Crystal	Symmetry	System	Method	Remark	Surface energy [J/m2]
(001) B3FeMn surface	No. 63	7.4 Å film	HSE06	doubtful: it includes the strain energy of another functional's geometry	2.52
MoNi2Al	P4/mmm	(110) surface, 5.7 Å film	MS-B86bl	doubtful: it includes the strain energy of another functional's geometry	2.31
(100) SiTaTi surface	No. 129	10.7 Å film	HSE06	doubtful: it includes the strain energy of another functional's geometry	2.58
(001) Au5In2 surface	No. 15	11.3 Å film	HSE06	doubtful: it includes the strain energy of another functional's geometry	0.85
(10-11) AgAu8Zn6 surface	No. 148	11.9 Å film	HSE06	doubtful: it includes the strain energy of another functional's geometry	0.56
(100) TaW6 surface	No. 139	4.8 Å film	r2SCAN	-	4.24
(110) In5La4Y surface	No. 123	8.1 Å film	PBEsol	doubtful: the cell's symmetry or starting geometry may have kept it from a lower structure	0.96
(11-20) SSb2Sc3 surface	No. 164	3.9 Å film	LDA	doubtful: it includes the strain energy of another functional's geometry	1.09
(10-10) AgAl3Ge2Sc3 surface	No. 189	17.5 Å film	vdW-DF3-opt2	doubtful: it includes the strain energy of another functional's geometry	1.31
Hf4NbN5	I4/m	(001) surface, 9.0 Å film	PBEsol	-	1.73
(110) C54 titanium digermanide surface	No. 70	8.6 Å film	PET-MAD-S 1.6 (machine-learned potential)	-	1.75
(11-20) AsB2Nb4Sn surface	No. 187	8.3 Å film	SOGGA	doubtful: it includes the strain energy of another functional's geometry	2.84
Au2Ag7Ga2	C2/m	(110) surface, 9.3 Å film	HSE06	doubtful: it includes the strain energy of another functional's geometry	0.79
(100) BaRb2Se4Sn2 surface	No. 12	8.1 Å film	MS2	doubtful: it includes the strain energy of another functional's geometry	0.20
(001) AlCaGa2InIr surface	No. 51	14.2 Å film	optB88-vdW	doubtful: it includes the strain energy of another functional's geometry	1.07
(100) RuTa4 surface	No. 87	3.6 Å film	HSE12s	doubtful: it includes the strain energy of another functional's geometry	3.13